Computed values

Task: estimate the r2SCAN result for self-trapped holes (a peroxide at charge +2) in amorphous InGaZnO4 (cooled at 3 K/ps) (on atoms within a few Å of an O site at the top of the valence band, originally bonded to Ga at 1.86 Å, Zn at 1.88 Å, In at 2.10 Å, Zn at 2.15 Å) (remark: a learned potential made the glass; not checked against measurements, and a related check on crystals missed; one site in one model).
Answer: charge-state transition level (2+/0) under the CBM 1.30 eV and charge-state transition level (2+/0) referenced to the VBM 0.17 eV

Task: estimate the r2SCAN result for substitutional N at the O site in a-InGaZnO with In:Ga:Zn = 3:1:2 (fourfold O site in the pristine host, with Ga at 1.95 Å and In at 2.08, 2.19 and 2.27 Å) (remark: a learned potential made the glass; not checked against measurements, and a related check on crystals missed; a single hole may be bound too weakly; one site in one model).
Answer: charge-state transition level (+/0) under the CBM 0.11 eV, charge-state transition level (0/−) under the CBM 0.72 eV, charge-state transition level (+/0) referenced to the VBM 1.06 eV and charge-state transition level (0/−) referenced to the VBM 0.45 eV

Q: What does HISS give for substitutional N at the O site in a-InGaZnO with In:Ga:Zn = 2:2:1 (O site originally coordinated by Ga (1.83 Å), Zn (1.99 Å) and In (2.18 Å)) (remark: a learned potential made the glass; not checked against measurements, and a related check on crystals missed; a single hole may be bound too weakly; one site in one model)?
A: The charge-state transition level (+/0) under the CBM is 1.34 eV, the charge-state transition level (0/−) under the CBM is 1.01 eV, the charge-state transition level (+/0) referenced to the VBM is 1.99 eV and the charge-state transition level (0/−) referenced to the VBM is 2.32 eV.

Q: What does HSE06 (relaxed in HSE06) give for O_i in a-In-Ga-Zn-O (In:Ga:Zn = 4:1:1) (at a site where it rests at charge 0 as a peroxide ion, with O bonded to In at 2.32 Å, In at 2.35 Å, Zn at 2.49 Å, and O bonded to In at 2.24 Å, In at 2.27 Å, In at 2.62 Å) (remark: a learned potential made the glass; not checked against measurements, and a related check on crystals missed; the RPA puts such levels lower in energy; one site in one model; includes a lasting rearrangement of the glass)?
A: The charge-state transition level (0/2−) under the CBM is 0.62 eV.